Simulation summary

Within HSE06, MnAgZnIn (space group P4mm, no. 99) is found to have a frequency of the lowest Γ-point optical mode (negative values denote imaginary frequencies) of 74.53 cm⁻¹. La2Ni2AlSi (space group P4mm, no. 99) was studied in r²SCAN, where its calculated density equals 5.931 g/cm3, its average nearest-neighbor distance equals 2.600 Å, its unit-cell parameter a equals 4.186 Å, its c-axis length equals 7.193 Å and its mean bond length between the Ni site and its 4 nearest neighbours equals 2.394 Å. Within SevenNet-l3i5 (machine-learned potential), Ru2Pd4NiPtGe4 (space group I-42m) is found to have a ΔEf of -0.3 eV atom⁻¹. Within AM05, Sc2GeTe (space group P63/mmc) is found to have a density of electronic states g(E) within roughly 0.2 eV on either side of the Fermi level of 0.229 states/eV per atom. Within r²SCAN, In2Ga5Sb4As3 (space group Cm, no. 8) is found to have a frequency of the lowest Γ-point optical mode (negative values denote imaginary frequencies) of 39.90 cm⁻¹. Within r²SCAN, Mg2Hf2As3P (space group Pm, no. 6) is found to have an average distance from As to its 6 nearest neighbors of 2.729 Å and an average distance from P to its 6 nearest neighbors of 2.685 Å. CsRb2RhF6 (space group R-3, no. 148) was studied in r²SCAN, where its cell volume per atom equals 20 Å^3/atom. SrTa2S4O2 (space group C2) was studied in rMS-RPBEl, where its ΔEf equals -1.7 eV atom⁻¹. RbLi2AsBr6 (space group R-3, no. 148) was studied in r²SCAN, where its cell volume per atom equals 33 Å^3/atom. Within PBEsol, AlBP2 (space group R3m, no. 160) (ε_[0001] = +1%, uniaxial) is found to have a cell volume per atom of 16 Å^3/atom. Sr2SiGeO6 (space group P2_1, no. 4) (same cell size and shape as Ba2SiGeO6) was studied in LDA, where its calculated minimum direct band gap equals 3.513 eV. Within SCAN+rVV10, Sn3PbSi (space group R3m, no. 160) is found to have a density of electronic states g(E) within roughly 0.2 eV on either side of the Fermi level of 0.130 states/eV per atom. Within HSEsol, Sr3AsIBr2 (space group P4/mmm, no. 123) is found to have a calculated electronic band gap of 1.9 eV. Within LDA, CuBS2 (space group I-42d) (+3% biaxial strain in the (110) plane) is found to have an E_strain of 20.14 meV per atom and an avg. in-plane stress (+ = tension) of 7.796 GPa. Within TPSSh, MgZnPtO4 (space group Imma, no. 74) is found to have a calculated electronic band gap of 2.1 eV. In3Al2P4Bi (space group R3m, no. 160) was studied in GFN1-xTB (tight binding) (remark: without LO-TO splitting), where its highest phonon wavenumber at q = 0 (without LO–TO splitting) equals 356 cm⁻¹. Within MVS, Rb3TaSe2Po2 (space group Fmm2, no. 42) is found to have a directionally averaged hole effective mass (harmonic mean) of 0.921 mₑ. NbCuIn2 (space group P4/mmm) was studied in r²SCAN, where its density of electronic states g(E) within roughly 0.2 eV on either side of the Fermi level equals 0.244 states/eV per atom, its avg. Fermi velocity vF equals 6.496 10⁵ m/s, its ħω_p (directional average) equals 4.278 eV, its Drude plasma frequency for light polarized in the basal plane equals 4.235 eV, its c-axis Drude plasma frequency equals 4.362 eV and its direction-averaged resistivity scaling figure of merit (ρ0λ) equals 20.81 10⁻¹⁶ Ω m². Within r²SCAN, B19 NbPt (remark: without LO-TO splitting) is found to have a highest phonon wavenumber at q = 0 (without LO–TO splitting) of 208 cm⁻¹. WPt3 (space group Pmmm, no. 47) was studied in HSE06, where its density of electronic states g(E) within roughly 0.2 eV on either side of the Fermi level equals 0.494 states/eV per atom and its avg. Fermi velocity vF equals 7.071 10⁵ m/s. Within GFN1-xTB (tight binding), In7P2As3Sb2 (space group R3m, no. 160) (ε_[1-100] = -0.75%, uniaxial) is found to have a cell volume per atom of 29 Å^3/atom. Within MACE-MPA-0 (machine-learned potential), LaNiGa3 (space group I4mm) (remark: without LO-TO splitting) is found to have a highest phonon wavenumber at q = 0 (without LO–TO splitting) of 227 cm⁻¹. Within HSE06, TiNbGa6 (space group P4/mmm, no. 123) is found to have an elastic stiffness coefficient c33 of 248.8 GPa, an elastic stiffness coefficient c44 of 89.54 GPa, a Poisson's ratio (Voigt–Reuss–Hill average) of 0.194, a polycrystalline longitudinal elastic wave velocity vl of 5.840 km/s, a polycrystalline transverse sound velocity of 3.598 km/s and an elastic Debye temperature θD of 472.9 K. CrSbF6 (space group R-3, no. 148) was studied in PBEsol, where its elastic stiffness coefficient c44 equals 34.48 GPa, its Poisson's ratio (Voigt–Reuss–Hill average) equals -0.006, its polycrystalline longitudinal elastic wave velocity vl equals 3.112 km/s, its polycrystalline transverse sound velocity equals 2.207 km/s and its elastic Debye temperature θD equals 288.0 K.